amorphous InGaZnO₄ cooled from the melt at 270 K/ps, O atom (bonded to 2 In, 1 Ga and 1 Zn; 2.69 Å from the defect) at an O vacancy holding one H (charge +1; as H on metal; the missing O was bonded to 2 In and 1 Ga; nearest metals Ga at 1.5 Å, In at 2.2 Å, In at 2.7 Å, Ga at 3.5 Å and Ga at 3.6 Å) by LAK on r²SCAN geometries (remark: such values missed their lab check; a learned potential made the glass) → ¹⁷O quadrupolar coupling constant C_Q 3.86 MHz